KLiTaNbO6 (R3, #146) by DFT (PBEsol) -> hole effective mass (harmonic mean over directions) 1.527 mₑ